Calculations on hexagonal ZrNiP (#189) with PW91 (remark: doubtful: it includes the strain energy of another functional's geometry) yield an enthalpy of formation of -1.07 eV/atom. Calculations on ZrTiN2 (R-3m) with DFT-PBE yield an enthalpy of formation of -1.70 eV/atom. Calculations on orthorhombic Dy₂VSe₅ (#55) with DFT-PBE yield an enthalpy of formation of -1.61 eV/atom. With PET-OMat-S (machine-learned potential), we obtain for monoclinic ordered Sn₀.₅Ge₀.₅Sb₄Te₇ (#10) (remark: doubtful: it includes the strain energy of another functional's geometry) an enthalpy of formation of -0.13 eV/atom.